Computed values

compound  symmetry  system  method  remark  Δn  observed
celestine (SrSO4)  Pnma  -  r²SCAN  of the electrons alone, at long wavelengths  0.0115  size of the birefringence 0.009 (celestite, single crystal, at 589 nm)
α-Li3BO3  -  -  r²SCAN  of the electrons alone, at long wavelengths  0.0668  -
gamma-CuI  F-43m  on the r2SCAN+rVV10 structure  r2SCAN+rVV10 with independent particles and G0W0's gap, at 589 nm  -  0.000  -
BeAl2O4  Pnma  -  r²SCAN  of the electrons alone, at long wavelengths  0.00702  size of the birefringence 0.009 (chrysoberyl, single crystal, at 589 nm)